First-principles data

PF₃ adlayer on the Mo(110) surface, supercell area of 1.12 nm² / optB88-vdW//rev-vdW-DF2 / mean energy of adsorption per adsorbed species at 6.2 nm⁻² (more negative = stronger binding, zero = unbound) -1.26 eV
an adlayer of AlCl on Al/Ni-terminated NiAl(110), 0.94 nm² cell / RPBE//rev-vdW-DF2 (remark: not checked against measurements) / mean energy of adsorption per adsorbed species at 1.1 nm⁻² (more negative = stronger binding, zero = unbound) -2.01 eV / mean energy of adsorption per adsorbed species at 6.4 nm⁻² (more negative = stronger binding, zero = unbound) -1.94 eV / mean energy of adsorption per adsorbed species at 7.5 nm⁻² (more negative = stronger binding, zero = unbound) -1.92 eV / mean energy of adsorption per adsorbed species at 8.5 nm⁻² (more negative = stronger binding, zero = unbound) -1.82 eV / mean energy of adsorption per adsorbed species at 9.6 nm⁻² (more negative = stronger binding, zero = unbound) -1.67 eV / mean energy of adsorption per adsorbed species at 10.7 nm⁻² (more negative = stronger binding, zero = unbound) -1.41 eV
Al-terminated Al₃Ti(110) with an adlayer of AlCl, supercell area of 1.4 nm² / rev-vdW-DF2 (remark: not checked against measurements) / mean energy of adsorption per adsorbed species at 0.7 nm⁻² (more negative = stronger binding, zero = unbound) -2.07 eV / mean energy of adsorption per adsorbed species at 2.9 nm⁻² (more negative = stronger binding, zero = unbound) -2.03 eV / mean energy of adsorption per adsorbed species at 5.7 nm⁻² (more negative = stronger binding, zero = unbound) -1.99 eV / mean energy of adsorption per adsorbed species at 7.1 nm⁻² (more negative = stronger binding, zero = unbound) -1.97 eV / mean energy of adsorption per adsorbed species at 10.0 nm⁻² (more negative = stronger binding, zero = unbound) -1.80 eV
adlayer of C₆H₆ on Si-terminated TiSi₂(111) in the C54 phase, supercell area of 1.82 nm² / rev-vdW-DF2 (remark: not checked against measurements; at best metastable in rev-vdW-DF2; lies above a mixture of thinner and denser layers in rev-vdW-DF2) / mean energy of adsorption per adsorbed species at 2.8 nm⁻² (more negative = stronger binding, zero = unbound) -0.23 eV